Computed values

DFT-r2SCAN gives a (101)-oriented film of molybdenum disilicide (approximately 12 Å thick, with Al on the outermost Si sites) a density of states within about 0.2 eV of the Fermi level of 0.694 states/eV per atom.